Calculated properties

WC gives VCsOCl₄ (space group C2, monoclinic) a ΔEf of -1.7 eV per atom. PET-MAD-S 1.6 (machine-learned potential) gives Al₂GaN₂P (space group Cm, monoclinic) a ΔEf of -0.9 eV per atom. r2SCAN-L gives BaPdAgZn (space group R3m) a ΔEf of -0.4 eV per atom. r2SCAN meta-GGA gives AlMoNbTi₃ (space group I4/mmm, tetragonal) a ΔEf of -0.2 eV per atom. rev-vdW-DF2 gives ZrLuGe₄ (space group Pm, monoclinic) (remark: doubtful: it includes the strain energy of another functional's geometry) a ΔEf of -0.6 eV per atom. DFT (PBEsol) gives In₃Co₂Mn (space group Cmmm, orthorhombic) a ΔEf of 0.1 eV per atom. SevenNet-l3i5 (machine-learned potential) gives CdHe₂SnF₆ (space group Fm3̄m, cubic) a ΔEf of -1.9 eV per atom. PET-OMAD-S (machine-learned potential) predicts that VTaC₂ (space group Pmmn, orthorhombic) has a ΔEf of -0.6 eV per atom. DFT (PBEsol) gives MoAs₂ (space group C2/m, monoclinic) (C2/m symmetry prior to optimization) a ΔEf of -0.3 eV per atom. HSE06+D3(BJ) predicts that ZrHf₂S₂Te₂Se₂ (space group C2/m, monoclinic) (remark: doubtful: it includes the strain energy of another functional's geometry) has a ΔEf of -1.5 eV per atom. AM05 gives CdZn₃Ba₂O₆ (space group C2, monoclinic) a ΔEf of -1.8 eV per atom. DFT-LDA gives TiCoAl5 (space group P4/mmm) a ΔEf of -0.5 eV per atom.